Calculated properties

Calculations on a (110) slab of BrIKRb (P4/mmm, #123) (10.4 Å film) with r²SCAN yield an average nearest-neighbor distance of 3.463 Å, a slab thickness between the outermost nuclei of 7.147 Å and a closest atom–atom distance of 3.407 Å.

With r2SCAN+D3(BJ)-ATM, we obtain for the (101) surface of La2PdO2 (I4/mmm) (11.3 Å film) an E_vac − E_VBM of 2.0 eV.

Calculations on neutral antisite Ni on the Cu sublattice in CuNiPd6 (P4/mmm, #123) (32-atom cell, from the pure elements) with r²SCAN (remark: doubtful: the cells may be in different spin or electronic states, so their differences needn't come from the stated change) yield a defect formation enthalpy ΔHf of 0.3 eV.

Calculations on a (001) slab of AsCrTe (P213, #198) (6.3 Å film) with r²SCAN yield an electron affinity (EA) of 4.7 eV.

With r²SCAN, we obtain for a (110) slab of Se8Sn2Zr3 (C2/m, #12) (20.0 Å film) an electron affinity (EA) of 4.6 eV.

With SCAN, we obtain for Na2NbO6Ta (R3, #146) an average volume per atom of 12 Å³/atom.

With HSE, we obtain for Au5Cu7 (C2/m) a density of states N(E) averaged over approximately EF ± 0.4 eV of 0.210 states/eV per atom.

Calculations on CaGaNi2 (P63/mmc, #194) with r²SCAN yield a length of lattice vector a of 4.099 Å, a lattice parameter c of 9.767 Å, a calculated density of 5.310 g/cm3, an average nearest-neighbor distance of 2.483 Å and a closest atom–atom distance of 2.388 Å.

With PET-OMat-S (machine-learned potential), we obtain for neutral antisite Sc on the Sb sublattice in C2SbSc3 (P63/mmc, #194) (36-atom cell, from the pure elements) a defect formation enthalpy ΔHf of 1.1 eV.

Calculations on a neutral S interstitial in Ba3Nb2S7 (I4/mmm) (24-atom cell, from the pure elements) with r2SCAN+SOC (remark: doubtful: it includes the strain energy of another functional's geometry) yield a defect formation enthalpy ΔHf of 0.7 eV.

With GGA-PBEsol, we obtain for a (001) slab of AlNi6Ti5 (Immm, #71) (12.0 Å film) an electron work function of 4.1 eV.

Calculations on CrRh2 (P63/mmc, #194) with r²SCAN yield a density of states N(E) averaged over approximately EF ± 0.2 eV of 0.743 states/eV per atom.

Calculations on a neutral vacant Sb site (site 1 of 2) in ordered InAs0.2Sb0.8 (C2/m, #12) (30-atom cell, from the pure elements) with SOGGA (remark: doubtful: it includes the strain energy of another functional's geometry) yield a defect formation enthalpy ΔHf of 0.5 eV.

With HSE, we obtain for the (10-10) surface of LaScPd2Ga2 (P-3m1) (3.8 Å film) a computed VBM–CBM gap of 0.0 eV.

Calculations on a (11-20) slab of CoFe6 (about 10 Å thick ({321} on the underlying cubic axes), with Mn for the outermost Fe) with GGA-PBEsol yield an electron work function of 4.4 eV.

With GGA-PBEsol, we obtain for CaRu4Y5 (P4/mmm, #123) an average volume per atom of 22 Å³/atom.